PBE predicts that tetragonal NaNbO3 (space group P4/mbm) (+2% biaxial strain in the (110) plane) has an energy relative to the unstrained cell of 11.46 meV/atom and a mean in-plane stress, positive in tension of 7.549 GPa.
PBEsol predicts that In2GaAlO6 (space group R3, no. 146) (-3% biaxial strain parallel to (0001)) (remark: doubtful) has a hole mass (harmonic mean over directions) of 2.212 m_e and an energy relative to the unstrained cell of 27.42 meV/atom.